First-principles data

Crystal; Space group; Method; Energy of formation [eV/atom]
LiSr3Zr4(AsO4)8; P1; r2SCANh; -2.27